Calculated properties

r2SCAN run on Cu2O doped to 10^19.6 cm⁻³ with lithium and grown at 900 °C in 10^0 bar of hydrogen with the anion chemical potential a fraction 0.65 of the way from the anion-poor to the anion-rich limit (remark: hydrogen from H2 or its compound with the anion, whichever gives it the lower chemical potential) finished: acceptor ionization energy E_A = 0.145 eV, decimal logarithm of the compensation charge density in cm⁻³ = 16.23